At the rMS-RPBEl level, Au3Ag2In (Pmmn) shows a density of states N(E) averaged over approximately E_F ± 0.4 eV of 0.267 states/eV per atom. According to hybrid DFT (HSE06), a Ca substitutional on Sn in Ta3Sn (Pm-3n) (1 in 8) has a density of states N(E) averaged over approximately E_F ± 0.4 eV of 0.705 states/eV per atom. At the hybrid DFT (HSE06) level, an In substitutional on Ga in AgCuGa (P-6m2) (1 in 12) (remark: doubtful) shows a density of states N(E) averaged over approximately E_F ± 0.4 eV of 0.243 states/eV per atom. At the DFT-PBEsol level, a Pd substitutional on Ni (site 3 of 3) in WNi7 (P-6m2) (1 in 21) shows a density of states N(E) averaged over approximately E_F ± 0.4 eV of 1.276 states/eV per atom. At the HISS level, a neutral Al-on-Pt antisite in LaPtPdAl2 (P4/nmm) (30-atom cell) shows a density of states N(E) averaged over approximately E_F ± 0.4 eV of 0.484 states/eV per atom. At the r2SCAN+D3(BJ)-ATM level, the neutral N interstitial in Rh3Cu5 (R-3m) (32-atom cell) shows a density of states N(E) averaged over approximately E_F ± 0.4 eV of 0.751 states/eV per atom. At the hybrid DFT (HSE06) level, Cr at a substitutional site in alpha-elemental tin (Fd-3m) (1 in 32) shows a density of states N(E) averaged over approximately E_F ± 0.4 eV of 0.156 states/eV per atom and a maximum local spin moment of 3.925 μ_B. According to OFR2, a neutral Pt vacancy (next to 6 Mg and 6 Pt) in MgPt2 (I41/amd) (24-atom cell) has a density of states N(E) averaged over approximately E_F ± 0.4 eV of 0.515 states/eV per atom. According to DFT-PBEsol, As substituting for Si in Mn3Si (Fm-3m) (1 in 8) (remark: doubtful) has a density of states N(E) averaged over approximately E_F ± 0.4 eV of 0.911 states/eV per atom, a DOS spin polarization near E_F of 64.21 %, a total spin magnetic moment of the cell of 9.579 μ_B and a maximum local spin moment of 2.269 μ_B. According to HISS, Mg2WPd9 (P4/mmm) has a density of states N(E) averaged over approximately E_F ± 0.4 eV of 0.334 states/eV per atom. At the DFT-PBEsol level, Ti4InN (P2_1/m) shows a density of states N(E) averaged over approximately E_F ± 0.4 eV of 0.878 states/eV per atom. At the AM05 level, an Al substitutional on Zn (site 1 of 3) in MgLa2Zn4Si3 (C222) (1 in 12) shows a density of states N(E) averaged over approximately E_F ± 0.4 eV of 0.356 states/eV per atom. At the HISS level, ZrNb2Co4Ge4 (Immm) shows a density of states N(E) averaged over approximately E_F ± 0.4 eV of 0.345 states/eV per atom. At the vdW-DF level, Nb3VMo2Si4 (Amm2) shows a density of states N(E) averaged over approximately E_F ± 0.4 eV of 0.691 states/eV per atom. At the DFT (LDA) level, the neutral H interstitial in MgZr2In (I4/mmm) (32-atom cell) shows a density of states N(E) averaged over approximately E_F ± 0.4 eV of 0.838 states/eV per atom. At the PBEsol+D3(BJ) level, I substituting for Se in Se (Pm-3m) (1 in 32) shows a density of states N(E) averaged over approximately E_F ± 0.4 eV of 0.536 states/eV per atom. At the DFT-PBEsol level, CsCl-type MnPd shows a density of states N(E) averaged over approximately E_F ± 0.4 eV of 0.665 states/eV per atom and a maximum local spin moment of 3.849 μ_B. When MnPd (CuAuI type, P4/mmm) is measured, the ordered moment is 4.4 μB (for Mn, 298 K, neutron diffraction). At the DFT (r2SCAN) level, Sc4CuC2Sb (P-6m2) shows a density of states N(E) averaged over approximately E_F ± 0.4 eV of 0.471 states/eV per atom. At the HISS level, NbFeB4 (P6/mmm) shows a density of states N(E) averaged over approximately E_F ± 0.4 eV of 0.213 states/eV per atom. At the TM level, a neutral Sc antisite on the Bi site in Ba4ScBi3O12 (Im-3m) (40-atom cell) shows a density of states N(E) averaged over approximately E_F ± 0.4 eV of 0.072 states/eV per atom. At the optB88-vdW level, Hf3Zn2In (P4/mmm) shows a density of states N(E) averaged over approximately E_F ± 0.4 eV of 0.768 states/eV per atom. At the rev-vdW-DF2 level, a neutral Ag antisite on the Sn site (site 2 of 3) in AgSn5 (Fmmm) (24-atom cell) shows a density of states N(E) averaged over approximately E_F ± 0.4 eV of 0.457 states/eV per atom. According to DFT (r2SCAN), an Au substitutional on Pt (11-fold site) in LaPt6Ge3Si (P-6m2) (1 in 18) has a density of states N(E) averaged over approximately E_F ± 0.4 eV of 0.386 states/eV per atom. At the DFT-PBEsol level, KNi2Sb2P2 (Immm) shows a density of states N(E) averaged over approximately E_F ± 0.4 eV of 0.431 states/eV per atom. According to DFT-PBEsol, a neutral Au-on-Cu antisite in LaAuCu4 (F-43m) (24-atom cell) has a density of states N(E) averaged over approximately E_F ± 0.4 eV of 0.442 states/eV per atom. At the r2SCAN+SOC level, a Pb substitutional on In (site 3 of 7) in In7N3P3As (Cm) (1 in 14) shows a density of states N(E) averaged over approximately E_F ± 0.4 eV of 0.127 states/eV per atom. At the hybrid DFT (HSE06) level, Fe4RhPt (F-43m) shows a density of states N(E) averaged over approximately E_F ± 0.4 eV of 0.449 states/eV per atom, a DOS spin polarization near E_F of -54.95 % and a maximum local spin moment of 3.128 μ_B. According to r2SCAN+rVV10, a Ge substitutional on Ga in Ti2GaN (P6_3/mmc) (1 in 8) has a density of states N(E) averaged over approximately E_F ± 0.4 eV of 0.412 states/eV per atom. At the DFT-PBEsol level, a neutral Zn antisite on the As site (4-fold site) in Ba2Pd4ZnAs3 (P-4m2) (30-atom cell) shows a density of states N(E) averaged over approximately E_F ± 0.4 eV of 0.522 states/eV per atom. According to vdW-DF-C09, Sc substituting for Sr (site 3 of 4) in Sr7Ca3 (C2/m) (2.86% Sc) has a density of states N(E) averaged over approximately E_F ± 0.4 eV of 1.442 states/eV per atom. At the DFT (r2SCAN) level, Zr3Pt3AlGa2 (Amm2) shows a density of states N(E) averaged over approximately E_F ± 0.4 eV of 0.356 states/eV per atom. According to MS-B86bl, a Cl substitutional on O (site 1 of 2) in paramontroseite vanadium(IV) oxide (1 in 16) has a density of states N(E) averaged over approximately E_F ± 0.4 eV of 0.364 states/eV per atom, a DOS spin polarization near E_F of 99.62 %, a total spin magnetic moment of the cell of 9 μ_B and a maximum local spin moment of 1.602 μ_B.